DFT results

* the reaction Al(CH3CH(CH2)CH3)2(N(CH3)2)* → Al(CH3CH(CH2)CH3)2* + N(CH3)2* on Al-terminated Al3Ta(110): RPBE//rev-vdW-DF2 (remark: this method puts whole depositions too far uphill) ΔE of reaction with adsorbates at infinite separation -0.04 eV
* fully oxygen-covered TiN(111), with the O adatoms extending the N sublattice and a third of them carrying H, C atom (in C6H19N2Si, which has no bond to the surface; bonded to 3 H and N; C-N 1.46 Å) of reacted SiMe2(NMe2)2 (turned into C6H19N2Si (with H from the slab, with no bond to the surface)), surface concentration Γ = 1.08 nm⁻²: r2SCAN ΔSCF on r2SCAN+rVV10 geometries (remark: its lab check passed, but had no case like this; an idealized termination; other products may be lower; the hole is probably overscreened in this small cell; a charge-transfer final state, so the main line may lie higher) C 1s core-level binding energy (CLBE, Fermi-level reference, aligned to one measured peak) 287.20 eV
* alpha-cristobalite SiO$_2$ (101) surface, single silanol coverage 4.9 /nm², reaction O-AlMe(OiPr)* + H → O-Al(OiPr)(CH2)* + H2 (hydrogen abstraction by a radical; following O-H* + AlMe2(OiPr) → O-AlMe(OiPr)* + CH4; the grafted Al is bonded to one O and one OH of the surface), 1.63 nm² simulation cell: ωB97M-V//r2SCAN+rVV10 (remark: not checked against measurements) E$_a$ from the adsorbed state 0.33 eV, E$_{TS}$ relative to separated reactants 0.39 eV, reverse barrier from the adsorbed products 0.54 eV, maximum uphill energy along the full pathway through desorption, from any state to any later one 0.39 eV
* clean (10$\bar{1}$0)-oriented slab of wurtzite ZnO, reaction ZnCl2(TMEDA)* + 2 H* (on O) → Zn vacancy holding 2 H + ZnCl2(TMEDA)(g) (TMEDA = tetramethylethylenediamine) at a top Zn atom (originally bonded to 3 O), in-plane supercell area: 1.34 nm2: r2SCAN+rVV10 (remark: not checked against measurements; a state may be metastable) etch product desorption energy 3.01 eV
* non-crystalline HfO$_2$ with 6.7 surface OH groups per square nanometer, reaction O-H* + SiH3Me → O-SiH2Me* + H2 (SiH3Me = methylsilane), 1.19 nm² supercell, gas pressure 10 Pa: transition-state theory on ωB97M-V//r2SCAN+rVV10 (remark: r2SCAN+rVV10 missed its lab check on sticking probabilities; one patch of a glass that a learned potential made; other bonds change too) log10 of the net rate per site in s⁻¹ at 150 °C, ignoring competing reactions -3.4, log10 of the net rate per site in s⁻¹ at 250 °C, ignoring competing reactions -2.8, log10 of the net rate per site in s⁻¹ at 350 °C, ignoring competing reactions -2.4, log10 of the net rate per site in s⁻¹ at 450 °C, ignoring competing reactions -2.1
* gaseous ZnEt, name: ethylzinc: B2GP-PLYP-D3(BJ)//ωB97X-D3(BJ) (remark: not checked against measurements) ionization energy without geometry relaxation 7.02 eV, adiabatic ionization energy 6.93 eV, vertical electron affinity 0.64 eV, EA_ad 0.72 eV, vertical photodetachment energy of the anion 0.76 eV
* gaseous AlMeEt⁺, singlet, cation of: ethyl(methyl)aluminium: ωB97X-D3(BJ) Hirshfeld charge of the aluminum atom 0.94 e, total Hirshfeld charge of the methyl group 0.01 e, Hirshfeld fragment charge of C2H5 0.05 e
* initially bare diamond(100), with symmetric dimers (2×1), after adsorbing 23.7 H per nm², 1.01 nm² cell: r2SCAN+rVV10 (remark: a rebuilt layer, which a real surface needn't reach; from a provisional projection; r2SCAN+rVV10's magnetism here may be an artefact) mean ICOHP of the intact C–C back bonds before modification, for surface C bonded to 1 H of the added atoms -12.16 eV, avg. ICOHP (C–C back bonds, intact), after modification, surface C bound to 1 added H -10.42 eV
* CH$_3$O overlayer on Al$_3$Sc(111) with both Al and Sc exposed, periodic surface cell of 1.16 square nanometres: r2SCAN+rVV10//rev-vdW-DF2 (remark: not checked against measurements; the surface itself rearranges; at best metastable in rev-vdW-DF2) adsorbate formation energy, averaged over all adsorbates at 11.2/nm², with respect to CH$_4$(g), H$_2$O(g) and H$_2$(g) 0.01 eV
* amorphous ternary oxide containing indium and zinc in a mole ratio of 5 to 1, O atom (bonded to 4 In at 2.11 to 2.34 Å), undefected host, quenched structure no. 1: r2SCAN with semicore states (remark: such values missed their lab check; a learned potential made the glass) ¹⁷O NMR quadrupolar coupling parameter C_Q 2.70 MHz
* amorphous In-Ga-Zn oxide (In:Ga:Zn = 1:3:2), O atom (bonded to 1 In, 1 Ga and 2 Zn; 2.97 Å from the defect) at interstitial H (charge -1; as H on metal; nearest metals In at 1.8 Å, Zn at 2.0 Å, In at 2.8 Å, Ga at 2.9 Å and Zn at 3.2 Å): r²SCAN (remark: such values missed their lab check; a learned potential made the glass; usually not the lowest form at this charge) ¹⁷O NMR quadrupolar coupling parameter C_Q 3.06 MHz, EFG asymmetry parameter η 0.58
* amorphous 2:1:1 indium-gallium-zinc oxide, O atom (bonded to 1 In and 2 Ga; 3.57 Å from the defect) at an O vacancy holding one H (charge +1; as H on metal; the missing O was bonded to 1 In, 1 Ga and 2 Zn; nearest metals In at 1.9 Å, Zn at 2.0 Å, Zn at 2.1 Å, Ga at 2.2 Å and Ga at 3.6 Å): LAK on r2SCAN geometries (remark: such values missed their lab check; a learned potential made the glass) ¹⁷O NMR quadrupolar coupling parameter C_Q 3.62 MHz
* molecular H$_2$ trapped interstitially in an amorphous In/Ga/Zn oxide, In:Ga:Zn = 2:1:3, mean for sites next to voids, Fermi energy at the conduction band edge, with respect to gaseous H$_2$: r²SCAN (remark: a learned potential made the glass; not checked against measurements) formation energy E$_f$ of the intact H$_2$ molecule with charge 0 0.23 eV
* Ga-doped 3C-SiC (F-43m) with 3.12% of the C sites substituted (1.5×10²¹ cm⁻³), neutral dopants in a periodic supercell, undoped r2SCAN lattice parameters, without SOC: r²SCAN (remark: not checked against measurements; the valence band edge is ill-defined) doping-induced energy shift of the lowest VBM sublevel, majority spin -0.308 eV, spectral weight, lowest split VBM level (majority spin) 70 %, shift due to doping of the second-lowest majority-spin level arising from the splitting of the valence band maximum (VBM) 1.035 eV, host VBM character of the second-lowest VBM-derived majority-spin level 26 %
* AB-type thermal ALD of CoSi (A = Co(TMEDA)Cl$_2$, B = Si$_3$H$_8$) on the Co,Si-terminated CoSi(100) surface, doses: 10 Pa for 2 s then 100 Pa for 10 s, with 5 s purges, tmeda: tetramethylethylenediamine: a mean-field microkinetic model on r2SCAN+rVV10//rev-vdW-DF2 (worse than guessing on published processes) (remark: this model missed its lab check; growth from the precursor alone may be false; the precursor already loosens a ligand as it lands; the model has no sink for the precursor's carbon, so any that stays limits growth; some by-products' volatility is assumed; the slab's lower magnetic state isn't used; self-limited growth, off the film's composition, with solid C favoured) net growth per cycle of cobalt at a deposition temperature of 300 °C 6.2 atoms/nm², net growth per cycle of silicon at a deposition temperature of 300 °C 12 atoms/nm²
* single adsorbed Rh atom on Rh(111) surface-alloyed with Zr to 25% of the top layer: RPBE (remark: not checked against measurements; the added element's arrangement is assumed) hopping barrier along the easiest diffusion direction 0.279 eV
* Ni(PF$_3$) adsorbed on the Al/Ni termination of NiAl(110): optB88-vdW//rev-vdW-DF2 (remark: the same calculation in rev-vdW-DF2 missed its lab check) E$_{form}$ using solid Ni and HF, PH$_3$ and H$_2$ gases as references -2.04 eV
* InGaZnO$_4$ in the amorphous phase, O atom (bonded to 3 Ga at 1.87 to 1.93 Å), undefected host, quenched structure no. 3: HSE06 on r2SCAN geometries (remark: such values missed their lab check; a learned potential made the glass) ¹⁷O NMR quadrupolar coupling parameter C_Q 5.45 MHz
* pristine C54 TiSi$_2$(001), N atom (in C12H29N3Ta; bonded to C and Ta) of reacted Ta(NtBu)(NEt2)3 (split into C12H29N3Ta (on Si and Ti) and C4H10N (on Si and Ti)), surface concentration Γ = 0.64 nm⁻²: r2SCAN+rVV10 (remark: the thin slab distorts; the surface is metastable, as it has a lower form; other products may be lower) N–C bond length 1.43 Å, N–Ta bond length 1.80 Å, vertical distance above the highest heavy atom of the adsorbate-free surface 3.2 Å
* gaseous Ni(MeCp)(allyl), name: (allyl)(methylcyclopentadienyl)nickel: B2GP-PLYP-D3(BJ)//ωB97X-D3(BJ) (remark: not checked against measurements) adiabatic ionisation energy to the rearranged cation 7.08 eV, EA_ad 0.03 eV
* CH3CCH adsorbed on Ru(10-15): detailed balance with unit sticking on RPBE//rev-vdW-DF2 (remark: the same calculation in rev-vdW-DF2 missed its lab check on binding energies) log10(k$_d$/s⁻¹) for desorption at 200 °C -6.2, log10(k$_d$/s⁻¹) for desorption at 300 °C -2.2, log10(k$_d$/s⁻¹) for desorption at 400 °C 0.7
* alpha-Al$_2$O$_3$, $\mathrm{Si_{Al}}$-$\mathrm{H_{i}}$ pair, defect charge +1, electron spin 1/2, point symmetry ~C1: DD-PBE0 on HSE06 geometries (remark: this charge is never the stable one) total net spin on aluminum atoms 0.01 electrons, total net spin on hydrogen atoms 0.67 electrons, total net spin on oxygen atoms 0.32 electrons, total net spin on silicon atoms 0.00 electrons
* perovskite BaTiO3 with 3 Sn for Ti in 8 formula units, one quasi-random cell, stress-free, space group Cm, pseudocubic axes a ≤ b ≤ c: DFT-LDA (remark: not checked against measurements; includes local shifts around the defects) average polar displacement of Ti along a 0.040 Å, mean polar off-centring of titanium along the b axis 0.086 Å, average Ti polar off-centering along c 0.086 Å
* amorphous ternary oxide containing indium and zinc in a mole ratio of 1 to 1, In atom (bonded to 4 O; to 5 O without the defect; 2.31 Å from the defect) at an O vacancy (charge +2; the missing O was bonded to 4 In; nearest metals In at 2.1 Å, In at 2.3 Å, In at 2.3 Å, In at 2.6 Å and Zn at 3.0 Å): r²SCAN (remark: not checked against measurements; a learned potential made the glass; without the cell's charged background, about 0.2 eV higher per unit of positive charge; with the core hole its sign may differ) initial-state indium 1s core-electron binding energy minus its mean value in the film without defects 0.05 eV, In 1s BE shift (initial state only, same atom, defective minus pristine) 0.24 eV
* amorphous Y2O3, reaction Y-O + HF → Y-F + H-O of one molecule with one Y-O bond, at one 3.91 Å bond picked for a low transition state, with the attacked Y bonded to 5 O, and the leaving O to 3 Y at angles of 81°, 89° and 136° to the bond, in the product: r2SCAN+rVV10 (remark: a learned potential made the glass; other bonds change too; the molecule falls apart with no barrier; the attacked bond doesn't fully break) Y–O distance (attacked atom to leaving atom) 4.03 Å, Y–F distance (attacked atom to the molecule's F) 2.33 Å, r(F_mol···H_transferred) 1.44 Å, leaving O–transferred H separation 1.01 Å
* Fe in Im$\bar{3}$m, N interstitial at the 1/2⟨111⟩ screw dislocation, dislocation with b = 1/2⟨111⟩ lying along ⟨111⟩, defect–image distance 7.4 Å along the line: RPBE (remark: the same calculation in r2SCAN missed its lab check; functionals differ widely in iron; may be wrong, to judge by measurements) dislocation binding energy E$_b$ (E$_b$ > 0 means attraction) 0.43 eV
* W(110) (clean surface), reaction [C5H14NSi]* + TaCl5 → Cl* + [C5H14NSi]TaCl4* at a full inhibitor layer of (dimethylamino)trimethylsilane (bound by SiMe3(NMe2) → SiC5H14N* + ½ H2; 2.0 per nm²), 1.48 nm² periodic slab model: r2SCAN+rVV10 (remark: not checked against measurements; other bonds change too) reaction energy to the adsorbed products, relative to the separated reactants -2.01 eV
* wurtzite-type AlN with lithium substituted on 16.7% and tantalum on 16.7% of the cation sites, stress-free, Al$_{32}$Li$_8$Ta$_8$N$_{48}$ SQS supercell, one configuration, monodomain: HSE (remark: not checked against measurements) stiffness tensor element c$_{11}$ 285 GPa, stiffness tensor element c$_{12}$ 136 GPa, stiffness tensor element c$_{13}$ 111 GPa, stiffness tensor element c$_{33}$ 163 GPa, stiffness tensor element c$_{44}$ 105 GPa
* bare Cu(111), reaction AlMe2(OiPr) → AlMe(OiPr)* + Me* (AlMe2(OiPr) = isopropoxodimethylaluminium) at a full inhibitor layer of butanethiol (bound by BuSH → C4H9S* + ½ H2; 6.1 per nm²), 1.48 nm² cell, gas at 10 Pa: transition-state theory on rev-vdW-DF2//r2SCAN+rVV10 (remark: not checked against measurements; from a constrained structure, not a true saddle; the inhibitors move aside, over an unknown barrier; with estimated vibrations) lg(k/s⁻¹) for the reaction starting from the adsorbed state, 250 °C -34.2
* reaction Rh(acac)3(g) + AlCl3(g) + 12 H2(g) → RhAl(s) + 15/2 C2H4(g) + 3 HCl(g) + 6 H2O(g), acac: acetylacetonate: ωB97M-V with measured sublimation enthalpies and rev-vdW-DF2's formation energy of the solid (remark: this method missed its lab check) enthalpy change of the reaction at 298 K 1.02 eV
* otherwise H-covered Si(110), band of the antisymmetric deformation of SiH3 bonded to Si (2 modes per cell) at the reacting site after the step Si2H6(g) → Si2H5* + H* (at two bonded surface atoms (bare Ge and bare Ge)), 1.3 nm² cell: GGA-PBEsol (remark: not checked against measurements; the product may have lower forms; rough, from few k-points) IR band intensity per simulation cell (sum over both field directions parallel to the surface) 65 km/mol
* vapor-phase SiCl$_2$ insertion into a bond of SiH$_3$N(CH$_3$)$_2$ producing CH$_3$N(CH$_3$)SiH$_2$SiHCl$_2$: PW6B95-D3(BJ)//ωB97X-D3(BJ) molar reaction enthalpy Δ$_r$H at T = 298 K -139.0 kJ/mol